DFT results

HSE06 predicts that monoclinic MgSnSi<sub>2</sub>O<sub>6</sub> (C2/c) has a calculated smallest direct band-gap energy E<sub>g</sub>,dir of 4.30 eV, a calculated band-gap energy (incl. SOC) of 4.22 eV and a calculated minimum vertical band gap in the presence of SOC of 4.29 eV. HSE06 gives Sm-211 (BaSm<sub>2</sub>CuO<sub>5</sub>) (remark: 4f levels left out) a calculated smallest direct band-gap energy E<sub>g</sub>,dir of 3.72 eV. HSE06 gives SrCe2ZnN4 (Cmcm) a calculated smallest direct band-gap energy E<sub>g</sub>,dir of 2.49 eV and a calculated band-gap energy (incl. SOC) of 2.21 eV. HSE06 predicts that Mn2O3 (C2/c) has a calculated smallest direct band-gap energy E<sub>g</sub>,dir of 2.57 eV. In experiments on Mn2O3 (ζ, perovskite, P-1), the band gap is 0.45 eV (direct).